Zn3Cd3Sn5GeAs12 [P1] / DFT-r2SCAN / calculated density: 5.522 g/cm³ / average nearest-neighbour interatomic distance: 2.526 angstrom / a-axis length: 7.261 angstrom / unit cell dimension b: 7.262 angstrom / cell parameter along the c axis: 13.34 angstrom / average distance from Ge to its 4 nearest neighbors: 2.473 angstrom
MgCdTi2N4 [Pc] / DFT-HSE06 / calculated density: 4.580 g/cm³ / average nearest-neighbour interatomic distance: 1.975 angstrom / a-axis length: 5.325 angstrom / unit cell dimension b: 5.786 angstrom / cell parameter along the c axis: 8.618 angstrom / angle between the a and c axes of the conventional cell: 128.0 degrees
MoWS2Se2 [P2/m] / HSE06+D3 / calculated density: 7.306 g/cm³ / average nearest-neighbour interatomic distance: 2.424 angstrom / a-axis length: 5.532 angstrom / unit cell dimension b: 3.202 angstrom / cell parameter along the c axis: 12.88 angstrom / angle between the a and c axes of the conventional cell: 90.11 degrees
In<sub>4</sub>Au<sub>4</sub>AgPd<sub>3</sub> [P3m1, no. 156] / DFT-r2SCAN / calculated density: 12.87 g/cm³ / average nearest-neighbour interatomic distance: 2.776 angstrom / a-axis length: 4.645 angstrom / cell parameter along the c axis: 11.56 angstrom / average distance from Au to its 14 nearest neighbors: 3.065 angstrom
Ti<sub>3</sub>Se<sub>2</sub>S<sub>3</sub>Te [P1, no. 1] / r2SCAN+D3(BJ) / calculated density: 4.485 g/cm³ / average nearest-neighbour interatomic distance: 2.468 angstrom / a-axis length: 6.061 angstrom / unit cell dimension b: 6.063 angstrom / cell parameter along the c axis: 6.112 angstrom / average distance from S to its 3 nearest neighbors: 2.414 angstrom
SnNa<sub>2</sub>Cl<sub>4</sub> [Cmmm, no. 65] / DFT-PBEsol / calculated density: 2.744 g/cm³ / average nearest-neighbour interatomic distance: 2.823 angstrom / a-axis length: 7.926 angstrom / unit cell dimension b: 11.49 angstrom / cell parameter along the c axis: 4.073 angstrom / average distance from Cl to its 4 nearest neighbors: 2.841 angstrom
Pd<sub>2</sub>CaGeP [Fmm2, no. 42] / DFT-r2SCAN / calculated density: 6.689 g/cm³ / average nearest-neighbour interatomic distance: 2.558 angstrom / average distance from Pd to its 4 nearest neighbors: 2.487 angstrom
Pt<sub>3</sub>PdZr<sub>4</sub>Ge<sub>4</sub> [Pm, no. 6] / DFT-r2SCAN / calculated density: 10.88 g/cm³ / average nearest-neighbour interatomic distance: 2.619 angstrom / a-axis length: 6.697 angstrom / unit cell dimension b: 3.982 angstrom / cell parameter along the c axis: 7.705 angstrom / angle between the a and c axes of the conventional cell: 90.17 degrees
TiBaP<sub>2</sub>O<sub>8</sub> [P-3, no. 147] / DFT-r2SCAN / calculated density: 3.856 g/cm³ / average nearest-neighbour interatomic distance: 1.679 angstrom / a-axis length: 4.971 angstrom / cell parameter along the c axis: 7.549 angstrom / average distance from P to its 4 nearest neighbors: 1.532 angstrom
GaAgSO [I2<sub>1</sub>2<sub>1</sub>2<sub>1</sub>, no. 24] / DFT-HSE06 / calculated density: 5.349 g/cm³ / average nearest-neighbour interatomic distance: 2.119 angstrom / a-axis length: 5.216 angstrom / unit cell dimension b: 5.896 angstrom / cell parameter along the c axis: 9.111 angstrom / average distance from S to its 4 nearest neighbors: 2.400 angstrom
Sr5Ca3Ni2S12 [R32] / DFT-HSE06 / calculated density: 3.476 g/cm³ / average nearest-neighbour interatomic distance: 2.547 angstrom / a-axis length: 11.14 angstrom / cell parameter along the c axis: 14.14 angstrom / average distance from Ca to its 6 nearest neighbors: 2.902 angstrom / average distance from Sr to its 6 nearest neighbors: 2.952 angstrom
NiCoMn<sub>6</sub>P<sub>8</sub> [Cm, no. 8] / DFT-PBEsol / calculated density: 6.495 g/cm³ / average nearest-neighbour interatomic distance: 2.231 angstrom / a-axis length: 10.43 angstrom / unit cell dimension b: 5.880 angstrom / cell parameter along the c axis: 7.794 angstrom / angle between the a and c axes of the conventional cell: 132.0 degrees